compound; space group; system; method; density of electronic states g(E) within roughly 0.2 eV on either side of the Fermi level [states/eV per atom]; energy relative to the unstrained structure [meV/atom]; mean in-plane stress (negative in compression) [GPa]
LuCu4In; F-43m; biaxially strained by +3.6% in the (001) plane, cell otherwise fixed; DFT (r2SCAN); 0.116; 30.14; 8.177